crystal & method & second reactant's reacting Al–H bond length [Å] & second-reactant Mayer bond order for the Al–H bond that undergoes reaction & Al Hirshfeld charge (reactant 2) [e] \\
\hline
exchange reaction RuCl4(g) + AlH(CH3)2(g) → RuHCl3(g) + Al(CH3)2Cl(g) & ωB97X-D3(BJ) & 1.59 & 0.94 & 0.55 \\